DFT results

HSEsol predicts that HfNb3In2 (space group P1) has a volume of 19.1 Å³/atom.

GGA-PBEsol gives a (110) slab of Zr2Co2Sn (space group Cmmm) (7.4 Å thick) a density of states within about 0.2 eV of the Fermi level of 0.803 states/eV per atom.

GGA-PBEsol predicts that B substituting for C in Mn2FeGaC (space group P2/m) (1 in 6) (remark: doubtful: it relaxed to a cell whose proportions differ from the given one's by over 8%) has a density of states within about 0.4 eV of the Fermi level of 0.852 states/eV per atom, a spin polarisation near the Fermi level of -26.28 %, a net spin moment of the cell of 20.65 μB and a largest spin moment on one atom of 1.334 μB.

r²SCAN predicts that a neutral niobium-site vacancy in TiNbZn4 (space group F-43m) (24 atoms/cell) has a density of states within about 0.4 eV of the Fermi level of 0.743 states/eV per atom.

r²SCAN predicts that a cadmium substitutional on copper in KCuS (space group Pnma) (1 out of 8) has a net spin moment of the cell of 1 μB and a largest spin moment on one atom of 0.158 μB.

GGA-PBEsol gives SrMg2F6 (space group P-31m) a static dielectric constant of 6.2.

r²SCAN gives a zinc substitutional on boron in BaB2VO6 (space group R-3) (1 out of 8) a substitution energy of 3.86 eV.

PBEsol+SOC gives TaRh (space group Pmma) a formation energy of -0.48 eV/atom.

HISS predicts that a neutral Zr vacancy (site 2 of 3) in Zr5S8 (space group R-3m) (26-atom cell) has a density of states within about 0.4 eV of the Fermi level of 0.174 states/eV per atom.

DFT-LDA gives Y3In3Se5S (space group Cm) (remark: doubtful) a mean electron effective mass of 0.41 m_e.

PET-OMat-S (machine-learned potential) gives a neutral Cl vacancy in KLiCu2Cl4 (space group I222) (32-atom cell, from the pure elements) a formation energy of 3.62 eV.

PET-OMAD-S (machine-learned potential) predicts that PdPt2Pb7 (space group Fmm2) has a shear modulus (Hill average) of 11.75 GPa, a Young's modulus (Hill average) of 33.34 GPa, a highest zone-centre vibration of the computed cell of 127.0 cm⁻¹, a Poisson's ratio (Hill average) of 0.419, a longitudinal speed of sound in a polycrystal of 2.541 km/s and a transverse speed of sound in a polycrystal of 0.949 km/s.

HSE12s predicts that a neutral tantalum-site vacancy in PdTa2Te6 (space group C2/m) (27 atoms/cell) has a density of states within about 0.4 eV of the Fermi level of 0.311 states/eV per atom.

r2SCAN+SOC gives SrMg2Y (space group P4/mmm) a density of states within about 0.2 eV of the Fermi level of 0.953 states/eV per atom and a mean Fermi velocity of 3.141 10⁵ m/s.

r²SCAN predicts that a sulfur substitutional on tellurium in kesterite Cu2ZnGeTe4 (1 out of 16) has a calculated widest gap near the Fermi level of 0.260 eV and a calculated gap between filled and empty levels of 0.083 eV.

HSE gives the neutral oxygen self-interstitial in SrSnO3 (space group C222_1) (40-atom cell, chemical potentials of the pure elements) a formation energy of 0.27 eV.